Computed values

[r2SCAN] Ru2Ba5O9Cl2 (#194): per-atom electron population of the occupied Cl(3p) states = 5.8, band center ε_3p − E_VBM of occupied Cl states = -3.17 eV
[r2SCAN+rVV10] TlGa3I4 (Cmmm): per-atom electron population of the occupied Tl(6s) states = 2.0, band center ε_6s − E_VBM of occupied Tl states = -4.82 eV, per-atom electron population of the occupied Tl(6p) states = 1.0, per-atom electron population of the occupied Ga(4s) states = 1.9, band center ε_4s − E_VBM of occupied Ga states = -4.06 eV, per-atom electron population of the occupied Ga(4p) states = 1.1